Computed values

crystal & space group & functional & remark & result \\
\hline
Br3 Hg1 In3 & R-3 & r2SCAN+rVV10 & - & principal component of the electric field gradient at the indium site 4.38 ×10²¹ V/m²; In quadrupolar asymmetry parameter η_Q 0.57; abs(C_Q) for In 81.8 MHz; maximum indium nuclear quadrupole resonance (NQR) frequency 13.3 MHz; principal component of the electric field gradient at the bromine site -13.2 ×10²¹ V/m²; Br quadrupolar asymmetry parameter η_Q 0.63 \\
Cu4 Ga6 La1 & P-6m2 & r2SCAN & - & average La Bader charge 1.47 e; average Cu Bader charge -0.41 e; average Ga Bader charge 0.03 e \\
Mg1 N1 Ti1 Zr2 & P4/mmm & r2SCAN & - & mean Bader atomic volume of magnesium 6.5 Å^3; mean Bader atomic volume of zirconium 23.5 Å^3; mean Bader atomic volume of titanium 18.6 Å^3; mean Bader atomic volume of nitrogen 13.9 Å^3 \\
Co2 Ti5 & C2/c & r2SCAN & - & spectral reflectance R(λ) at 450 nm 56 %; spectral reflectance R(λ) at 550 nm 53 %; spectral reflectance R(λ) at 633 nm 55 %; spectral reflectance R(λ) at 650 nm 55 % \\
In2 Li1 Pa1 Te4 & P2/m & r2SCAN+rVV10 & - & number of 5s electrons per indium atom in filled states 1.8; E_F-referenced center of mass of the occupied In 5s partial DOS -3.70 eV; number of 5p electrons per indium atom in filled states 1.2; number of 6d electrons per protactinium atom in filled states 2.9; number of 5f electrons per protactinium atom in filled states 1.7; E_F-referenced center of mass of the occupied Pa 5f partial DOS -1.53 eV \\
Cl5 Dy3 O6 Si2 & C2/m & r2SCAN & - & energy separation between the two highest valence bands 0.01 eV \\
Co2 Ga1 W1 & P4/mmm & r2SCAN & - & absolute local spin moment on Co including SOC 1.24 Bohr magnetons \\
CsTlPbS2 & C2/m & r2SCAN+rVV10 & - & number of 5p electrons per cesium atom in filled states 5.9; centre of gravity of the occupied Cs 5p states with respect to the top of the valence band -8.82 eV; number of 6s electrons per thallium atom in filled states 1.8; centre of gravity of the occupied Tl 6s states with respect to the top of the valence band -4.81 eV; number of 6p electrons per thallium atom in filled states 1.1; number of 6s electrons per lead atom in filled states 1.9 \\
ordered KBa0.5Ca0.5Sb & Pmc21 & r2SCAN+rVV10 & - & mean Bader atomic volume of potassium 25.4 Å^3; mean Bader atomic volume of barium 31.9 Å^3; mean Bader atomic volume of calcium 17.2 Å^3; mean Bader atomic volume of antimony 65.3 Å^3 \\
Ce1 K4 S8 Sm3 & R-3m & r2SCAN+rVV10 shifted to the HSE06 gap & 4f levels left out & direct absorption onset at α = 1 μm⁻¹ 3.17 eV; calculated absorption onset energy minus bandgap 0.34 eV; direct absorption onset at α = 10 μm⁻¹ 5.37 eV; 589 nm absorption coefficient due to k-conserving transitions 0.00 per μm; ideal solar cell efficiency η (thickness L = 0.5 μm, direct absorption) 2.8 % \\
Cu3 Pt4 Si1 & I4/mmm & r2SCAN & - & calculated band gap with SOC 0.00 eV \\
Mn2TaGa & Fm-3m & r2SCAN & - & number of 3d electrons per manganese atom in filled states 5.7; E_F-referenced center of mass of the occupied Mn 3d partial DOS -2.58 eV; number of 5d electrons per tantalum atom in filled states 4.2; E_F-referenced center of mass of the occupied Ta 5d partial DOS -2.45 eV; number of 4s electrons per gallium atom in filled states 1.2; E_F-referenced center of mass of the occupied Ga 4s partial DOS -7.64 eV \\